Calculated properties

With r2SCAN, we obtain for an isolated [100] wire in vacuum, 1.49 nm in diameter, of Al$_{3}$Hf (I4/mmm, tetragonal) (D022, Al$_{30}$Hf$_{10}$ per repeat unit, i.e. 40 atoms) (remark: partly reconstructed from the ideal cut; magnetic here, unlike the bulk, perhaps spuriously; functionals differ widely on its moments) a max. site magnetic moment of 0.22 μB, a lowest signed atom-resolved magnetic moment (positive along the largest moment) of -0.05 μB and a sum of local magnetic moments per 40-atom cell of 0.26 μB.
With RPBE on rescaled r2SCAN geometries, we obtain for an isolated [110] wire in vacuum, 0.64 nm in diameter, of trimolybdenum silicide (Pm$\bar{3}$n, cubic) (15 atoms/cell, cell formula Mo$_{11}$Si$_{4}$) (remark: functionals differ widely on its moments; its moments gain little, and may vanish with more k-points) a max. site magnetic moment of 0.00 μB.